Calculated properties

Formula  Symmetry  System  Method  Remark  Result
YMnNiSi2 (yttrium manganese nickel silicide)  I-4m2  -  DFT (r2SCAN)  -  Curie point temperature 330 K
intermetallic La2PtGa7  P-4m2  -  DFT (r2SCAN)  -  main component Vzz of the EFG tensor at Pt -12.5 ×10²¹ V/m²; Pt quadrupolar asymmetry parameter ηQ 0.00
Ba4AuBiI2 (barium gold bismuth iodide)  P2/m  -  r²SCAN+rVV10  -  calculated band gap 0.00 eV
monoclinic LaTaO4  P21/c  W-for-Ta substitution (WTa), in the growth that favours it most  r²SCAN with HSE06 band edges  -  defect formation energy of the +1 charge state for EF at the valence band edge -3.35 eV; defect formation energy of the 0 charge state for EF at the valence band edge 0.62 eV; defect formation energy of the -1 charge state for EF at the valence band edge 4.76 eV; defect formation energy of the -2 charge state for EF at the valence band edge 9.52 eV
intermetallic Sr2PtCu3Ga4  P-4m2  -  DFT (r2SCAN)  -  main component Vzz of the EFG tensor at Pt 3.83 ×10²¹ V/m²; Pt quadrupolar asymmetry parameter ηQ 0.00
intermetallic Fe5Pt6Ga  Immm  -  r²SCAN + SOC  -  magnetocrystalline anisotropy K 0.33 MJ/m³; magnetic anisotropy energy (MAE) 0.070 meV per magnetic atom; magnetic anisotropy field HK 0.66 T; hardness parameter κ 0.51; theoretical limit of the magnetic energy product (BH)_max 314 kJ/m³
intermetallic Co5Pt  P4/mmm  -  DFT (r2SCAN)  -  Pugh ratio (K/G) 2.24
intermetallic Sr2NiIr2  Immm  -  DFT (r2SCAN)  -  main component Vzz of the EFG tensor at Ir -10.1 ×10²¹ V/m²; Ir quadrupolar asymmetry parameter ηQ 0.32; magnitude of CQ(Ir) 200 MHz; frequency of the uppermost Ir NQR line 101 MHz
intermetallic Ba2Ag3AuIn4  P-4m2  -  DFT (r2SCAN)  -  magnitude of CQ(Au) 90.2 MHz; frequency of the uppermost Au NQR line 45.1 MHz
intermetallic Fe5CoIr6  C2/m  -  r²SCAN + SOC  -  magnetocrystalline anisotropy K 0.54 MJ/m³; magnetic anisotropy energy (MAE) 0.090 meV per magnetic atom
glassy GaTeSe (atomic ratio Ga:Te:Se = 8:71:21)  -  -  r²SCAN with HSE06's shift  -  calculated optical gap E_opt from Tauc extrapolation 0.784 eV; refractive index (1550 nm) 3.982
intermetallic MoCoZn2  P4mm  -  r²SCAN + SOC  -  magnetocrystalline anisotropy K 0.036 MJ/m³; magnetic anisotropy energy (MAE) 0.012 meV per magnetic atom
MgMo2O2(PO4)2  P1  -  r²SCAN+U shifted to the HSE06 gap  -  α_dir(589 nm) 14 per μm
Na3InCl6  P-31c  holes  HSE06 + SOC  The holes are so heavy that they may hop rather than move in bands, which the calculation assumes  Seebeck coefficient S at T = 600 K and doping concentration 1e+18 cm⁻³ 872 μV/K; Seebeck coefficient S at T = 600 K and doping concentration 1e+19 cm⁻³ 674 μV/K; Seebeck coefficient S at T = 600 K and doping concentration 1e+20 cm⁻³ 476 μV/K; Seebeck coefficient S at T = 600 K and doping concentration 1e+21 cm⁻³ 278 μV/K
SrFeIrP2 (strontium iron iridium phosphide)  I-4m2  recoil-free γ-ray resonance absorption by iridium-193  DFT (r2SCAN)  -  quadrupole splitting ΔEQ of Ir 2.47 mm/s; main component Vzz of the EFG tensor at Ir 16.0 ×10²¹ V/m²; Ir quadrupolar asymmetry parameter ηQ 0.05
Cu2ZrSe3 (copper zirconium selenide)  C2/m  p-type transport  r²SCAN + SOC  The undoped crystal's own electrons and holes change the coefficient by 10 μV/K or more up to 10¹⁸ per cm³ at 600 K and up to 10¹⁹ at 900 K, and the second set's often at heavier doping and lower temperature too. Those values, of which some even have their sign reversed, hang on the gap, and on giving electrons and holes the same relaxation time. r2SCAN usually makes a gap too narrow  maximum PF/τ at room temperature with a Seebeck coefficient of at least 100 μV/K in magnitude 7.7 ×10¹⁰ W/(m K² s)
Ti5Co6Zn  Immm  -  r²SCAN + SOC  -  magnetocrystalline anisotropy K 0.016 MJ/m³; magnetic anisotropy energy (MAE) 0.0026 meV per magnetic atom; magnetic anisotropy field HK 0.14 T; hardness parameter κ 0.48; theoretical limit of the magnetic energy product (BH)_max 18 kJ/m³
CrPS4  C2/m  -  r²SCAN + SOC  -  Cr orbital moment for magnetization along [0.16 0.07 1] -0.017 Bohr magnetons; Cr orbital moment for magnetization along [1 0.05 0.18] -0.011 Bohr magnetons
intermetallic NiPdPtAl  Pmmm  -  DFT (r2SCAN)  -  main component Vzz of the EFG tensor at Pt -16.7 ×10²¹ V/m²; Pt quadrupolar asymmetry parameter ηQ 0.50; Al quadrupolar asymmetry parameter ηQ 0.20
LaCoNiAs2 (lanthanum cobalt nickel arsenide)  P4/nmm  -  DFT (r2SCAN)  -  E above hull 44 meV atom⁻¹
Sr2PtGa3Al4  P-4m2  -  DFT (r2SCAN)  -  stiffness coefficient c44 14.4 GPa
intermetallic V2Rh6Ir  C2/m  recoil-free γ-ray resonance absorption by iridium-193  DFT (r2SCAN)  -  quadrupole splitting ΔEQ of Ir -1.58 mm/s; main component Vzz of the EFG tensor at Ir -10.2 ×10²¹ V/m²; Ir quadrupolar asymmetry parameter ηQ 0.14
In4GeS4  Pa-3  holes  hybrid DFT (HSE06)  -  Seebeck coefficient S at room temperature and doping concentration 1e+21 cm⁻³ 52 μV/K
intermetallic LuFe6Sn6  P6/mmm  -  r²SCAN + SOC  -  magnetocrystalline anisotropy K -1.56 MJ/m³; magnetic anisotropy energy (MAE) -0.37 meV per magnetic atom